First-principles data

According to r²SCAN, a rhodium-for-palladium substitution in F8LaPd2 (C2/m) (on 1 of 6 sublattice sites) has a total magnetic moment per cell of 0.000 μ_B and a largest on-site spin moment of 0.413 μ_B.
According to HSE06, Ga8N2As3PSb2 (C2) has a volume per atom of 20.1 Å3/atom.
According to PBEsol, a nickel-for-platinum substitution (7-fold site) in Nb4Pt5Sn5 (P1) (on 1 of 10 sublattice sites) has a ΔE_sub of 0.73 eV.
According to PBEsol, GePdPt (P3m1) (remark: without LO-TO splitting) has a highest Γ-point phonon frequency of 238 cm⁻¹.
At the PET-OMat-S (machine-learned potential) level, TaNbMoP3 (Cm) (remark: without LO-TO splitting) shows a highest Γ-point phonon frequency of 403 cm⁻¹.
At the PBEsol level, a neutral missing antimony atom in La4Sb2Sn (I-42d) (28-site supercell) shows a density of states within about 0.4 eV of the Fermi energy of 0.982 states/eV per atom.
At the HSE03 level, a (110) slab of Mo4Nb5 (I4/mmm) (13.6 Å thick) (remark: doubtful: it includes the strain energy of another functional's geometry) shows a specific surface energy of 2.66 J m⁻².
According to LDA, neutral carbon at an interstitial site in Co8Ge (I4/mmm) (27-atom supercell, Ge-rich conditions) (remark: doubtful: it includes the strain energy of another functional's geometry) has a ΔE_f of -0.37 eV.
At the r²SCAN level, a palladium-for-iridium substitution in Ge3IrLa2 (Fmmm) (on 1 of 4 sublattice sites) shows a unit cell dimension a of 8.582 angstrom, a unit-cell parameter b of 8.737 angstrom, a unit-cell edge length c of 14.78 angstrom, a mean distance between the dopant and its 3 nearest neighbours of 2.465 angstrom and a change in cell volume per atom of 0.278 %.
According to r²SCAN, a neutral missing carbon atom (4-fold site) in C4GeSi4Sn (Cm) (30-site supercell) has a mean outward relaxation of the nearest neighbours around the defect of -0.043 angstrom and a maximum displacement of a host atom from its unrelaxed position of 0.370 angstrom.
At the HSE12s level, the (100) surface of Rb3O4F (I4/mmm) (10.1 Å film) (remark: doubtful: it includes the strain energy of another functional's geometry) shows a specific surface energy of 0.04 J m⁻².
According to HSE06, BaHf2O6Pb (Amm2) has a unit cell dimension a of 8.311 angstrom, a unit-cell parameter b of 5.870 angstrom and a unit-cell edge length c of 5.931 angstrom.
According to r2SCAN+SOC, a (100) slab of Si3TaTi2 (P2/m) (8.4 Å thick) has a work function φ of 3.59 eV.
At the SCAN level, AsBi3Ca8O2 (Amm2) (remark: doubtful: it includes the strain energy of another functional's geometry) shows a mixing energy relative to Ca4Bi2O and Ca4As2O in the I4/mmm structure of 6.112 meV/atom.
At the LDA level, a (001) slab of AsMnSe (P21/c) (5.3 Å thick) shows a work function φ of 4.90 eV.
According to LDA, a (110) slab of FeInZr2 (P4/mmm) (4.4 Å thick) (remark: doubtful) has a magnetic moment of 0.00 μB per atom.
According to HSE06, a (10-10) slab of As2AuHf6 (P-62m) (12.8 Å thick) has a computed bandgap energy of 0.00 eV.
At the SevenNet-l3i5 (machine-learned potential) level, a (010) slab of IrRh (Pmmn) (11.4 Å thick) shows a specific surface energy of 2.09 J m⁻².
At the WC level, a neutral missing nickel atom in fluorite-type NiSi2 (24-site supercell) shows a density of states within about 0.4 eV of the Fermi energy of 0.292 states/eV per atom.
At the PBEsol level, Mg2PbSe2Sn2Te3 (Immm) shows a m_h* (harmonic average over directions) of 0.127 m_e.
At the HSE06 level, CdHg3Mg4S2Se6 (Cm) shows a mixing energy relative to Cd2Mg2SSe3 and Hg2Mg2SSe3 in the P3m1 structure of -3.026 meV/atom.
According to HSE06, a gallium-for-silicon substitution in Au2BaSe4Si (I222) (on 1 of 4 sublattice sites) (remark: doubtful: it includes the strain energy of another functional's geometry) has a ΔE_sub of 0.30 eV.
According to r²SCAN, the (100) surface of Ba2RhPdGa (P4/nmm) (8.9 Å film) has a ⟨d_NN⟩ of 2.768 angstrom, an extent of the slab's atomic coordinates along the surface normal of 7.027 angstrom and a min. internuclear distance of 2.400 angstrom.
At the HSE06 level, a (100) slab of AlTi5Zn2 (I4/mmm) (4.0 Å thick) shows a work function φ of 3.72 eV.
According to r²SCAN, a (11-20) slab of P2PdW (P63/mmc) (8.5 Å thick) has a work function φ of 4.78 eV.
According to BEEF-vdW, a slab model of the (0001) surface of Bi2Mg3 (about 14 Å thick, with arsenic in place of the outermost bismuth) has a valence band maximum below the vacuum level of 5.53 eV.
According to PBEsol, AuCo2In3Ni4 (Pm) has an enthalpy of formation of 0.13 eV per atom.
According to MS1, AsCuO2 (P-1) (remark: doubtful: it includes the strain energy of another functional's geometry) has an enthalpy of formation of -0.84 eV per atom.
At the r²SCAN level, GaGeLaPd2 (P4/nmm) shows a unit cell dimension a of 4.347 angstrom and a unit-cell edge length c of 10.31 angstrom.
According to optB88-vdW, a neutral molybdenum antisite on the tungsten site (next to 9 Co, 1 Mo and 2 W) in Co3MoW2 (Pmm2) (36-site supercell) has a density of states within about 0.4 eV of the Fermi energy of 1.202 states/eV per atom.
According to LDA, a (11-20) slab of CuMgS2 (P3m1) (7.6 Å thick) has a work function φ of 5.82 eV.
According to AM05, the (100) surface of HfNi2Cu (I4/mmm) (3.8 Å film) (remark: doubtful) has a density of states within about 0.2 eV of the Fermi energy of 0.971 states/eV per atom.